DFT results

ordered Sr0.5Ca0.5O [I41/amd] by DFT-r2SCAN -> electronic dielectric permittivity εel (r2SCAN meta-GGA) 3.53